At the DFT (r2SCAN) level, a Cd substitutional on Cu (CdCu) in monoclinic Cu2Cr3TaS8 (space group P2/m) (1 in 4) (remark: not the ground state) shows a unit-cell parameter a of 6.088 Å, a cell length b of 6.989 Å, a c of 5.969 Å, an average distance from the dopant site to its 6 nearest neighbors of 2.673 Å and a ΔV_atom/V_atom of 5.904 %.
According to DFT (r2SCAN), Ga substituting for In in Ag2In2S3Se (space group C2) (1 in 12) has a unit-cell parameter a of 12.83 Å, a cell length b of 5.903 Å, a c of 5.985 Å, an average distance from the dopant site to its 4 nearest neighbors of 2.331 Å and a ΔV_atom/V_atom of -1.044 %.
At the DFT (PBEsol) level, spinel MgIn2Se4 shows a unit-cell parameter a of 11.29 Å.
According to DFT (r2SCAN), cubic Ag3BiSe4 (space group P-43m) has a unit-cell parameter a of 6.093 Å, a volumetric mass density of 6.229 g/cc, an average nearest-neighbor distance ⟨dNN⟩ of 2.625 Å and an average distance between Bi and its 4 nearest neighbours of 2.728 Å.
At the DFT (r2SCAN) level, Ca2VN3 (space group Cmc21) shows a unit-cell parameter a of 11.00 Å, a cell length b of 6.392 Å and a c of 5.132 Å.
At the DFT (r2SCAN) level, ilmenite-type MgGeO3 shows a unit-cell parameter a of 4.943 Å and a c of 13.75 Å. In experiments on MgGeO3 (R-3), a = 4.94, c = 13.76 Å (hexagonal, single crystal).
At the DFT (r2SCAN) level, a Cu substitutional on Mg (CuMg) in tetragonal MgY2Rh (space group P4/mmm) (1 in 8) shows a unit-cell parameter a of 3.521 Å, a c of 7.526 Å, an average distance from the dopant site to its 12 nearest neighbors of 3.314 Å and a ΔV_atom/V_atom of -3.095 %.
At the DFT (r2SCAN) level, trigonal Zr6RuTe2 (space group P31m) shows a unit-cell parameter a of 7.877 Å and a c of 3.632 Å.
At the DFT (r2SCAN) level, orthorhombic Sr2MgIr3Sb4 (space group C222) shows a unit-cell parameter a of 6.510 Å, a cell length b of 6.512 Å and a c of 10.91 Å.
According to DFT (r2SCAN), a Se substitutional on Te (SeTe) (next to 2 Mg and 2 Zn) in orthorhombic MgCdZnTe3 (space group Imm2) (1 in 15) has a unit-cell parameter a of 4.473 Å, a cell length b of 4.474 Å, a c of 19.16 Å, an average distance from the dopant site to its 4 nearest neighbors of 2.568 Å and a ΔV_atom/V_atom of -1.527 %.
At the DFT (r2SCAN) level, a Cd substitutional on Na (CdNa) in tetragonal NaMgSb (space group P4/nmm) (6.25% Cd) shows a unit-cell parameter a of 4.643 Å, a c of 7.601 Å, an average distance from the dopant site to its 13 nearest neighbors of 3.588 Å and a ΔV_atom/V_atom of -0.420 %.
According to DFT (r2SCAN), Ag substituting for Zn in ZnAu2F8 (space group P21/c) (1 in 4) has a unit-cell parameter a of 5.562 Å, a cell length b of 5.472 Å, a c of 10.97 Å, an average distance from the dopant site to its 6 nearest neighbors of 2.232 Å and a ΔV_atom/V_atom of 1.626 %.
At the DFT (r2SCAN) level, tetragonal La2Ru2SnSi (space group P4mm) shows a unit-cell parameter a of 4.420 Å, a c of 7.172 Å, a volumetric mass density of 7.429 g/cc, an average nearest-neighbor distance ⟨dNN⟩ of 2.712 Å and an average distance between Sn and its 4 nearest neighbours of 2.682 Å.
At the DFT (r2SCAN) level, rhombohedral SnSi5C6 (space group R3) shows a unit-cell parameter a of 5.466 Å and a c of 15.53 Å.
At the DFT (r2SCAN) level, Cd substituting for Cu in NaCu3V4O12 (space group Im-3) (1 in 6) (remark: doubtful: the cells may differ in a second way, such as a distortion that only some of them made, so their differences needn't come from the stated change) shows a unit-cell parameter a of 7.315 Å and a ΔV_atom/V_atom of 4.495 %.
At the DFT (r2SCAN) level, Ti substituting for Hf in HfTa2AlC2 (space group P63/mmc) (12.5% Ti) shows a unit-cell parameter a of 3.139 Å, a c of 19.15 Å, an average distance from the dopant site to its 6 nearest neighbors of 2.250 Å and a ΔV_atom/V_atom of -0.665 %.
According to hybrid DFT (HSE06), monoclinic K3AlO3 (space group C2/m) has a unit-cell parameter a of 6.961 Å, a cell length b of 11.07 Å and a c of 6.484 Å.
At the r²SCAN+rVV10 level, CdCl2-type CoCl2 (space group R-3m) shows a unit-cell parameter a of 3.518 Å, a c of 17.09 Å, a volumetric mass density of 3.530 g/cc, an average nearest-neighbor distance ⟨dNN⟩ of 2.426 Å and a mean interlayer d-spacing of 5.697 Å. When it is measured, a = 3.544 Å (CdCl2 type) and the density is 3.36 g/cm³ (hexagonal, 298 K).
At the DFT (r2SCAN) level, a Zr substitutional on Ti (ZrTi) in tetragonal TiGaAl (space group I41/amd) (1 in 8) shows a unit-cell parameter a of 3.966 Å, a c of 24.24 Å, an average distance from the dopant site to its 12 nearest neighbors of 2.873 Å and a ΔV_atom/V_atom of 1.981 %.
According to DFT (r2SCAN), tetragonal BaMgGa (space group P4/nmm) has a unit-cell parameter a of 4.762 Å, a c of 8.081 Å, a volumetric mass density of 4.193 g/cc, an average nearest-neighbor distance ⟨dNN⟩ of 3.098 Å and an average distance between Ga and its 4 nearest neighbours of 2.875 Å.
At the DFT (r2SCAN) level, a Te substitutional on Se (TeSe) (4-fold site) in orthorhombic SrSb2Se4 (space group Fdd2) (1 in 16) shows a unit-cell parameter a of 13.06 Å, a cell length b of 13.79 Å, a c of 9.264 Å, an average distance from the dopant site to its 2 nearest neighbors of 2.930 Å and a ΔV_atom/V_atom of 1.780 %.
At the DFT (r2SCAN) level, a Ga substitutional on Ge (GaGe) in orthorhombic SrCu2GeSe4 (space group Ama2) (1 in 4) shows a unit-cell parameter a of 10.69 Å, a cell length b of 10.88 Å, a c of 6.583 Å, an average distance from the dopant site to its 4 nearest neighbors of 2.405 Å and a ΔV_atom/V_atom of 0.013 %.
At the DFT (PBEsol) level, a Sn substitutional on In (SnIn) in tetragonal PaRu2In (space group I4/mmm) (under -0.8% of biaxial strain in the (001) plane, 25% Sn) shows a unit-cell parameter a of 4.630 Å, a c of 6.786 Å, an average distance from the dopant site to its 8 nearest neighbors of 2.836 Å and a ΔV_atom/V_atom of 1.249 %.
According to DFT (r2SCAN), a Si substitutional on Ge (SiGe) in stannite Cu2CdGeS4 (1 in 4) has a unit-cell parameter a of 5.491 Å, a c of 10.41 Å, an average distance from the dopant site to its 4 nearest neighbors of 2.151 Å and a ΔV_atom/V_atom of -0.864 %.
At the DFT (r2SCAN) level, Sn substituting for Sb in Nb2CSb (space group R-3m) (1 in 13) shows a unit-cell parameter a of 3.310 Å, a c of 20.38 Å, an average distance from the dopant site to its 12 nearest neighbors of 3.140 Å and a ΔV_atom/V_atom of -0.200 %.
At the DFT (r2SCAN) level, monoclinic AgCu4F8 (space group C2/m) shows a unit-cell parameter a of 11.12 Å, a cell length b of 5.921 Å and a c of 7.417 Å.
At the r²SCAN+D3(BJ) level, As substituting for Se (site 1 of 3) in W2SSe3 (space group Pmm2) (1 in 12) shows a unit-cell parameter a of 3.270 Å, a cell length b of 12.83 Å, a c of 5.662 Å, an average distance from the dopant site to its 3 nearest neighbors of 2.524 Å and a ΔV_atom/V_atom of -0.496 %.
At the DFT (r2SCAN) level, an Al substitutional on Ge (AlGe) in beta-MoGe2 (space group I4/mmm) (1 in 18) shows a unit-cell parameter a of 3.313 Å, a c of 8.214 Å, an average distance from the dopant site to its 10 nearest neighbors of 2.721 Å and a ΔV_atom/V_atom of -0.109 %.
At the DFT (r2SCAN) level, a Co substitutional on Cd (CoCd) in Sr2PbO4-type Cd2SnO4 (1 in 8) shows a unit-cell parameter a of 5.537 Å, a cell length b of 9.875 Å, a c of 3.185 Å, an average distance from the dopant site to its 6 nearest neighbors of 2.217 Å and a ΔV_atom/V_atom of -1.930 %.
At the DFT (r2SCAN) level, a Pb substitutional on Sn (PbSn) (site 3 of 3) in monoclinic Sn5BiSe6 (space group C2/m) (1 in 20) (remark: doubtful: the cells may differ in a second way, such as a distortion that only some of them made, so their differences needn't come from the stated change) shows a unit-cell parameter a of 7.319 Å, a cell length b of 12.83 Å, a c of 7.527 Å and a ΔV_atom/V_atom of 0.746 %.
At the DFT (r2SCAN) level, a Zn substitutional on Al (ZnAl) in tetragonal LaScAl2 (space group P4/mmm) (25% Zn) shows a unit-cell parameter a of 3.559 Å, a c of 7.272 Å, an average distance from the dopant site to its 13 nearest neighbors of 3.235 Å and a ΔV_atom/V_atom of -1.128 %.
According to DFT (r2SCAN), a Ta substitutional on vanadium (Ta_V) (site 2 of 3) in rhombohedral V3RuNi3Si5 (space group R3m) (1 in 9) has a unit-cell parameter a of 3.830 Å, a c of 39.84 Å, an average distance from the dopant site to its 10 nearest neighbors of 2.666 Å and a ΔV_atom/V_atom of 0.965 %.